{"formula": "interstitial oxygen close to the interface of m-HfO2(001) with amorphous SiO2", "case": "a-SiO2, 5.2 Å from interface 2, bonding 1 O + 2 Si (charge +1) / 2 Si (charge -2)", "xc": "HISS", "remark": "one site in one model; a metastable level in HSE06; the defect moves or rebonds away from this site; not converged with the cell's size; the same calculation in HSE06 missed its lab check", "Fermi level above the monoclinic HfO2 VBM at which charge states -1 and -2 have equal formation energy [eV]": 2.51}